First-principles data

Crystal	Space group	Theory	Result	experimental value
cesium copper niobium telluride (Cs₂CuNbTe₄)	Fddd	r²SCAN	computed smallest direct gap 1.57 eV	-
LaMgZnNbN4	P1	HSE06	computed smallest direct gap 3.44 eV; computed band gap in the presence of spin-orbit coupling 2.98 eV	-
In₃SbO₆	R3̄	r²SCAN	computed smallest direct gap 1.17 eV	-
Bi₂Sn₂TeS₄	P3̄m1	HSE06+D3	computed smallest direct gap 0.96 eV; density 6.59 g/cm^3; energy relative to the most stable decomposition products 82 meV per atom	-
OsIrGeAs3	Pm	HSE06	computed smallest direct gap 0.84 eV	-
copper zinc oxide (Cu₂ZnO₄)	I4₁/amd	r²SCAN+U	computed smallest direct gap 1.01 eV	-
lanthanum scandium oxide (La₂Sc₂O₅)	Pnma	r²SCAN	computed smallest direct gap 0.52 eV	-
NiPSe₃ (nickel phosphorus triselenide)	C2/m	HSE06	computed smallest direct gap 2.42 eV	optical gap 1.2 eV
rhombohedral barium titanate	R3m	r²SCAN	computed smallest direct gap 3.25 eV	BaTiO3 (P4mm): smallest direct gap 3.05 eV (298 K, optical absorption)
lead iron osmium oxide (Pb₂FeOsO₆)	I4mm	HSE06	computed smallest direct gap 2.45 eV; density 9.65 g/cm^3; energy relative to the most stable decomposition products 30 meV per atom	-
Al₂TiO₅ (aluminum titanate)	C2/c	HSE06	computed smallest direct gap 4.49 eV; density 4.04 g/cm^3; energy relative to the most stable decomposition products 60 meV per atom	Al2TiO5 (tialite, Cmcm): density 3770 kg/m³
ordered PbTe₀.₅S₀.₅	Pmn2₁	r²SCAN	computed smallest direct gap 0.93 eV	-
RuTeS	P2₁3	HSE06	computed smallest direct gap 1.68 eV	-
InO (indium monoxide)	I4/mmm	r²SCANh	computed smallest direct gap 1.71 eV; computed band gap in the presence of spin-orbit coupling 1.72 eV; density 6.02 g/cm^3; energy relative to the most stable decomposition products -8 meV per atom	-
zinc gallium tin phosphide (ZnGa₂SnP₄)	I4̄	HSE06	computed smallest direct gap 1.89 eV; computed band gap in the presence of spin-orbit coupling 1.76 eV	-
Sc3IrO6	R-3	HSE06	computed smallest direct gap 3.88 eV	-
cristobalite-type boron arsenate	-	HSE06	computed smallest direct gap 7.42 eV; computed band gap in the presence of spin-orbit coupling 6.96 eV; density 3.56 g/cm^3; energy relative to the most stable decomposition products -73 meV per atom	density 3.64 g/cm³
Al₂Si₁₃P₂S₂	P4̄m2	HSE06+D3	computed smallest direct gap 0.64 eV; density 2.39 g/cm^3	-
Ag₂MgGeTe₄	I4̄	HSE06	computed smallest direct gap 1.12 eV	-
MgBeSiO(BO₃)₂	R3	r²SCAN	computed smallest direct gap 5.42 eV	-
Ba-Pt-Bi compound Ba₄PtBi₂	I4̄2d	HSE06	computed smallest direct gap 0.92 eV	-
Li2Ag4Te2Se	P-3m1	r²SCAN+D4	computed smallest direct gap 0.13 eV	-
TaO₂Br (tantalum dioxybromide)	Im3̄	r²SCAN	computed smallest direct gap 2.36 eV	-
Cu2CdSnSe2S2	C2	HSE06	computed smallest direct gap 0.86 eV	-